| formula | system | theory | remark | electron affinity [eV] |
|---|---|---|---|---|
| ZrS₂ | two-dimensional crystal | r2SCAN | - | 5.30 |
| MoS₂ | two-dimensional crystal | rev-vdW-DF2 | - | 4.34 |
| NiClBr | two-dimensional crystal, 180°-twisted bilayer, Cl-on-Cl stacking | LDA | doubtful | 5.28 |
| GeC | two-dimensional crystal, 180°-twisted bilayer, C-on-C stacking | rev-vdW-DF2 | - | 3.19 |
| SnS₂ | two-dimensional crystal | r²SCAN+D3(BJ) | - | 5.17 |
| PtSe₂ | two-dimensional crystal | r²SCAN+rVV10 | - | 4.40 |
| SnSb₂Te₄ | two-dimensional crystal | HSE06@PBE | - | 4.08 |
| MoTe₂ | two-dimensional crystal, 180°-twisted bilayer, Te-on-Te stacking | rev-vdW-DF2 | - | 4.01 |
| BiSbSe₂Te | two-dimensional crystal, 180°-twisted bilayer, Se-on-Se stacking | revPBE+D3(BJ) | - | 4.45 |
| BiSbSeTe₂ | two-dimensional crystal, double layer, interlayer rotation 180°, Te at the Se top site | r²SCAN+rVV10 | doubtful | 4.39 |
| GaInS₂ | two-dimensional crystal, two stacked monolayers, same orientation, sulfur above deeper-lying sulfur | HSE06+D3(BJ) | doubtful | 3.95 |
| ScSbSe2Te | sheet, two layers, turned 180°, Te over Se | HSE06 | doubtful | 3.70 |
| GeSb2Se4 | sheet | rev-vdW-DF2 | doubtful | 4.98 |
| SnSSe | sheet, two layers, parallel, S over S | r²SCAN+D3(BJ) | doubtful | 5.03 |
| PbSe | two-dimensional crystal, two monolayers stacked with a 180° twist, lead over hollow sites | HSE06 | doubtful | 5.65 |
| Bi₂Te₃ | two-dimensional crystal | LDA | - | 4.61 |